First-principles data

formula, symmetry, system, method, remark, result, measured
Li2Sn3PbTe6, C2/m, -, SCAN, -, calculated band gap 0.00 eV, -
TiMnTe4, P-3m1, +3% biaxial strain in the (0001) plane, rev-vdW-DF2, -, out-of-plane strain ε⊥ for the (0001) orientation -2.825 %, -
Pd2Ni, I4/mmm, no spin, HSE03, -, density of states within about 0.4 eV of the Fermi energy 1.270 states/eV per atom, -
KNaSrCaCl6, R3, on the lattice of KNaSrCaBr6, CAM-B3LYP, -, calculated band gap 9.03 eV, -
CoAu5, P4/mmm, -, PBEsol, -, total magnetic moment per atom 0.30 Bohr magnetons per atom, -
Cr3Ir, Pm-3n, -, LDA, "doubtful: the average over energy may be far from the value at the Fermi level itself, and can even change the other way", density of states within about 0.2 eV of the Fermi energy 1.483 states/eV per atom, -
lead metastannate, R-3c, -, r²SCAN+rVV10, -, density 9.239 g/cm3; mean distance to the closest neighbouring atom 2.158 Å; a 5.771 Å; unit-cell parameter c 13.98 Å; minimum distance from Pb to any other atom 2.546 Å, PbSnO3 (phase not stated): density 8.1 g/cm³
Cd5SSeTe3, Cm, +3% biaxial strain in the (001) plane, PBE0, -, calculated band gap 1.85 eV, -
Rh3Au5, I-4m2, -, PBEsol, -, formation energy per atom 0.17 eV atom⁻¹, -
Co2PtNi3, P3m1, -, PBEsol+SOC, -, total magnetic moment per atom 0.94 Bohr magnetons per atom, -
Nb3PtO8, Cm, -, r²SCAN+rVV10, -, density of states within about 0.4 eV of the Fermi energy 0.352 states/eV per atom, -
VS2H, R3m, +2% uniaxial strain along [1-100], GW (G0W0@HSE06), -, calculated band gap 1.93 eV, -
TiMoCo6, P-6m2, -, MACE-MPA-0 (machine-learned potential), -, K0 197 GPa, -
Ti6Ga2Se, Fm-3m, -, MACE-MPA-0 (machine-learned potential), -, Voigt–Reuss–Hill shear modulus 27.85 GPa; Hill-averaged Young's modulus 76.88 GPa; stiffness matrix element C11 136.9 GPa; stiffness matrix element C12 92.31 GPa; stiffness matrix element C44 32.32 GPa; Hill-averaged Poisson ratio 0.380, -
SrCaY4O8, F-43m, -1.6% biaxial strain in the (001) plane, PET-MAD-S 1.6 (machine-learned potential), -, E(ε) − E(0) 3.648 meV atom⁻¹; average in-plane stress (σxx + σyy)/2 (tensile > 0) -2.227 GPa, -
Mn3Co2PtNi2, Fmm2, "+2.4% biaxial strain in the (001) plane, other dimensions held", HSEsol, "doubtful: the run may have ended in a false, metastable or unconverged electronic or spin state", density of states within about 0.4 eV of the Fermi energy 0.340 states/eV per atom; maximum local spin moment 4.035 μ_B, -